DFT results

compound; symmetry; case; theory; remark; DOS near EF (about ±0.4 eV) [states/eV per atom]
Si4C3Ge; Pmm2; neutral Ge-on-Si antisite (next to 2 C), 32-atom cell; r2SCAN; -; 0.076
ordered Ta0.5Nb0.5Ru3; C2/m; V_Ru^{×} (next to 1 Nb, 8 Ru and 3 Ta), cell size N_atoms = 32; r2SCAN+SOC; -; 1.009
Pt2CuAl; P4/mmm; -; r2SCAN; -; 0.216
CsHg2; Fd-3m; -; PBEsol; doubtful; 0.565
C15 HfZn2; Fd-3m; Nb substituting for Hf, 1 in 8; r2SCAN; -; 0.872
TiAgZn3P4; P-43m; -; r2SCAN; doubtful; 0.376
IrPt3Si4; Pm; -; r2SCAN+rVV10; -; 0.212
B1 YSb; -; Se_Sb, substitution level 1/16; PBEsol; -; 0.179